Computed values

amorphous Hf₁₆.₆₇Si₁₆.₆₇O₆₆.₆₇, substitutional Ga impurity at the Si site, ⟨…⟩ over sites by r2SCAN (remark: the same calculation in HSE06 failed its lab check; a learned potential made the glass) → transition level above valence band (0/-1) 0.36 eV, transition level above valence band (-1/-2) 4.53 eV, transition level above valence band (-2/-3) 3.64 eV, transition level above valence band (-1/-3) 4.09 eV
amorphous TiO2, electrons trapped by the film itself, mean over sites by HSE06 (remark: this method failed its lab check; a learned potential made the glass) → transition level above valence band (0/-1) 3.54 eV, transition level below conduction band (0/-1) 0.70 eV, transition level above valence band (0/-2) 3.89 eV, transition level below conduction band (0/-2) 0.35 eV